| compound | system | theory | remark | harmonic wavenumber [cm-1] |
|---|---|---|---|---|
| Q³ α-cristobalite SiO2(101) surface (4.9 SiOH nm⁻²) | band of the torsion of OH bonded to Si (one mode per cell) at the reacting site before the step O-HfI3* + NH3 → O-HfI2(NH2)* + HI (earlier: HfI4 binds at O-H and loses I as HI), computational cell 1.6 nm² in area | rev-vdW-DF2 | such values missed their lab check in r2SCAN+rVV10 | 449 |